Calculated properties

compound	system	functional	remark	thermochemical onset at 0 K [eV]
the gas-phase dissociative ionization e⁻ + MoFCl5 → MoCl5 + F⁺ + 2 e⁻	-	r2SCAN-D4//ωB97X-D3(BJ)	not checked against measurements	20.78
dissociative electron attachment to gas-phase NbF5(AsH3) yielding F⁻ and NbF4(AsH3)	-	ωB97M-V//ωB97X-D3(BJ)	not checked against measurements	1.91
the gas-phase dissociative electron attachment e⁻ + Mn(CO)4 → Mn(CO)3⁻ + CO	-	ωB97M-V//ωB97X-D3(BJ)	not checked against measurements; the double hybrid and the other functionals disagree; a ground state's spin is unsure; spin-contaminated	-0.06
gas-phase dissociative ionization e⁻ + Sc(vinyl)Cl2 → Sc(vinyl)Cl + Cl⁺ + 2 e⁻	-	B2GP-PLYP-D3(BJ)//ωB97X-D3(BJ)	not checked against measurements	18.18
gas-phase dissociative electron attachment e⁻ + Te(NMe2)(OH) → Te(NMe2) + OH⁻	-	r2SCAN-D4//ωB97X-D3(BJ)	not checked against measurements	0.98
gas-phase electron-impact dissociative ionization TeO2(OH)2 + e⁻ → O⁺ + TeO(OH)2 + 2e⁻	-	PBE0-D3(BJ)//ωB97X-D3(BJ)	not checked against measurements	15.86
ionizing electron–PtO(OH) collision in the gas phase that yields the PtO cation, a neutral OH fragment and 2 free electrons	-	B2GP-PLYP-D3(BJ)//ωB97X-D3(BJ)	not checked against measurements; spin-contaminated	13.30
the gas-phase dissociative ionization e⁻ + SiH3(NiPr2) → SiH2(NiPr2)⁺ + H + 2 e⁻	-	PBE0-D3(BJ)//ωB97X-D3(BJ)	not checked against measurements	9.64
ionizing electron–Sn(NH2)4 collision in the gas phase that yields the Sn(NH2)3 cation, a neutral NH2 fragment and 2 free electrons	-	PBE0-D3(BJ)//ωB97X-D3(BJ)	not checked against measurements; a structure keeps a stray imaginary mode	9.58
BH2⁻ formation by dissociative electron capture in gaseous BH2(vinyl) with loss of a C2H3 radical	-	PBE0-D3(BJ)//ωB97X-D3(BJ)	not checked against measurements; a ground state's spin is unsure	4.50
gas-phase ion-pair formation e⁻ + ZrCl2(OMe) → ZrCl(OMe)⁺ + Cl⁻ + e⁻	-	r2SCAN-D4//ωB97X-D3(BJ)	not checked against measurements	8.23
gas-phase dissociative ionization e⁻ + MeC≡CMe → CH3CC + CH3⁺ + 2 e⁻	parent molecule: 2-butyne	ωB97M-V//ωB97X-D3(BJ)	-	15.27